Calculated properties

We ran r2SCAN on HgIn2Se4 [I-4] and found that its density is 6.02 g/cm^3, its energy above the lowest-energy combination of other phases is -28 meV per atom and its cohesive energy per atom is 2.79 eV atom⁻¹. Experiment gives it a density of 6.3 g/cm³ (defect chalcopyrite).

We ran r2SCAN on ThOBr2 [#11] and found that its density is 6.16 g/cm^3, its energy above the lowest-energy combination of other phases is -38 meV per atom and its cohesive energy per atom is 5.72 eV atom⁻¹.

When LaIn2I5 [P21/m] is calculated with r2SCAN+rVV10, the density is 5.30 g/cm^3, the energy above the lowest-energy combination of other phases is 37 meV per atom and the cohesive energy per atom is 3.21 eV atom⁻¹.

When HgAs2 [#194] is calculated with HSE06+D3, the density is 7.69 g/cm^3 and the energy above the lowest-energy combination of other phases is 81 meV per atom.

When K2Ge3O7 [#15] is calculated with r2SCAN+rVV10, the density is 3.66 g/cm^3, the energy above the lowest-energy combination of other phases is 41 meV per atom and the cohesive energy per atom is 4.77 eV atom⁻¹.

We ran PBEsol on Y2RhH2 [#139] and found that its density is 6.45 g/cm^3 and its total DOS at the Fermi energy is 0.33 per eV per atom.

We ran r2SCAN+rVV10 on ZrHCl [#166] and found that its density is 4.66 g/cm^3, its energy above the lowest-energy combination of other phases is 54 meV per atom, its cohesive energy per atom is 4.49 eV atom⁻¹ and its total DOS at the Fermi energy is 0.27 per eV per atom.

We ran r2SCAN+rVV10 on KTaB2O6 [#33] and found that its density is 4.38 g/cm^3, its energy above the lowest-energy combination of other phases is 21 meV per atom and its cohesive energy per atom is 6.66 eV atom⁻¹.

When CuSbSe2 (copper antimony diselenide) [#36] is calculated with r2SCAN+rVV10, the density is 5.87 g/cm^3, the energy above the lowest-energy combination of other phases is 36 meV per atom and the cohesive energy per atom is 3.29 eV atom⁻¹.

We ran r2SCAN on CsAu3 [#98] and found that its density is 7.63 g/cm^3, its cohesive energy per atom is 2.86 eV atom⁻¹ and its total DOS at the Fermi energy is 0.215 per eV per atom.

When Zr3Cu2 [#139] is calculated with LDA, the density is 7.67 g/cm^3 and the total DOS at the Fermi energy is 0.95 per eV per atom.

When Ti6RuBi2 [#189] is calculated with r2SCAN, the density is 7.94 g/cm^3, the cohesive energy per atom is 4.57 eV atom⁻¹ and the total DOS at the Fermi energy is 0.72 per eV per atom.